Within r2SCAN meta-GGA, BaSrCaH2S2 (110) (space group I4mm) (remark: may be polar) is found to have a surface energy per unit area of 0.8 J/m^2.